Calculations on monolayer α-In₂Se₃ (tetrahedral side up) atop monolayer α-In₂Se₃ (tetrahedral side down) in the AbBcA BaCcB arrangement (under a vertical pressure of 8 GPa, sites lettered from the bottom, anions in capitals) with rev-vdW-DF2 (remark: not checked against measurements; rough, as the gap is nearly or fully closed; a layer's own planes slip at some shifts, so it may keep its form only by symmetry; the stacking is a saddle in r2SCAN+rVV10 once the layers' own planes may shear; sensitive to the choice of valence shells) yield a spacing of the atomic planes bounding the van der Waals gap of 2.274 Å.